First-principles data

HSE06 gives a vacant oxygen site near the boundary between (11-20)-oriented ZnO and its amorphous Al2O3 overlayer (5.3 Å deep in the a-Al2O3 layer measured from interface 1, bonded to 3 Al) (remark: one site in one model; shallow levels aren't counted; includes a wider rearrangement of the stack; a lower structure may be missing) a stable charge state across the ZnO band gap of 2 e.